Computed values

- (110) orthorhombic Ru3Al2Si surface [Cmmm]: DFT-r2SCAN work function 4.30 eV
- tetragonal Tm4Si2O7S3 [I41/amd]: DFT-HSE06 density 7.01 g/cm³, energy above competing phases 39 meV/atom; vs experiment: density 6.942 g/cm³ (calculated from X-ray cell)
- Sr3Al2Ge2 [Immm]: DFT-r2SCAN energy of formation -0.60 eV/atom
- rhombohedral Hf2Co17 [R-3m]: DFT-r2SCAN density 9.94 g/cm³, energy above competing phases 39 meV/atom, cohesive energy 4.97 eV/atom, states at Fermi level 0.70 per eV per atom